First-principles data

When a (10-11)-oriented surface of Nb7S8 [P3m1, no. 156] (top layer S, then Nb3S) is calculated with r²SCAN, the workfunction is 3.7 eV. We ran HSE on V_{O} in inverse spinel zinc orthostannate [Imma, no. 74] (Wyck. 8h, x/a = 0, y/b = 0.02, z/c = 0.23) (remark: further charges may be stable) and found that its (2+/1+) CTL above the VBM is 2.00 eV, its (2+/1+) CTL below the CBM is 0.82 eV, its (1+/0) CTL above the VBM is 2.04 eV and its (1+/0) CTL below the CBM is 0.77 eV. When F_{O} in α-lanthanum metaborate (8f lattice site located at 0.2, 0.42, 0.5) is calculated with HSE, the (1+/1−) CTL above the VBM is 5.04 eV and the (1+/1−) CTL below the CBM is 2.36 eV. We ran r²SCAN on Sr at infinite dilution in beta1-Cu3Al (remark: it replaces Al; with a chemical potential of -0.61 eV for the replaced atom) and found that its heat of solution ΔH_sol from the pure element is 3.01 eV. When S migration by the vacancy mechanism in Ga2O3 (β-phase, on O's site, paired with a vacancy of O, charge +2) is calculated with RPA+ on HSE06's orbitals (remark: this method missed its lab check), the E_m along [0 1 0] is 2.11 eV. When a (021)-oriented surface of Y2PtS [Cmcm, no. 63] (top layer Y, then Pt) is calculated with r²SCAN, the surface relaxation Δz of the outer Y atoms (relative to the slab center, outward positive) is -0.33 Å. When UTeS [Pnma, no. 62] is calculated with r²SCAN, the formation energy from the elements is -1.5 eV atom⁻¹. When a nearest-neighbor Mg_{Al}–V_{O} pair in α-alumina is calculated with HSE (remark: shallow levels aren't counted), the maximum stable charge is 1 e and the lowest stable net charge is -1 e. We ran r2SCAN+rVV10 on C18H6F6N2O4 [P21/c, no. 14] and found that its formation energy from the elements is -0.5 eV atom⁻¹. We ran HSE on F on S's site in Cu2HgSnS4 [I-42m] and found that its (1+/0) CTL above the VBM is 0.69 eV and its (1+/0) CTL below the CBM is 0.00 eV. When V_{O} in Ca2Hf7O16 [R-3, no. 148] (Wyckoff position 6c at (0, 0, 0.43)) is calculated with HSE, the (2+/0) CTL above the VBM is 4.18 eV and the (2+/0) CTL below the CBM is 1.80 eV. We ran HSE on a (101)-oriented surface of stannite-type Cu2HgGeS4 (top layer a half layer of Hg, then S, from the bulk band edges) and found that its electron affinity (EA) is 4.4 eV.